Calculated properties

Rb₃(O₂)F₅ (Cc, monoclinic) by DFT-r2SCAN → volume 22.5 Å³/atom
K3FeOs2O9 (P-3m1) by r2SCAN+U → states at Fermi level with spin-orbit coupling 0.30 per eV per atom